First-principles data

A neutral Sc-on-Hf antisite in Sc2Hf2N3 (space group P-1) (28-atom cell) was studied in r²SCAN+D3(BJ), where its density of states within about 0.4 eV of the Fermi energy equals 0.307 states/eV per atom.
As_{S} (site 4 of 4) in triclinic Pt5S4Se3Te3 (space group P1) (1 out of 8) was studied in PET-OMAD-S (machine-learned potential) (remark: doubtful: it includes the strain energy of another functional's geometry), where its substitution energy equals 0.19 eV.